* bct Sn [I4/mmm]: MACE-MPA-0 (machine-learned potential) energy relative to the β-Sn phase 33.41 meV/atom